At the optB86b-vdW level, a single WSe$_{2}$ sheet on a polar monolayer In$_{2}$S$_{3}$ substrate of the α-In$_{2}$Se$_{3}$ structure type (2×2 WSe$_{2}$ on the tetrahedral side of a √3×√3 polar layer strained to match, 30° twist, P toward WSe$_{2}$) (remark: not checked against measurements) shows an electrostatic potential step (vacuum above minus below) of 1.507 V.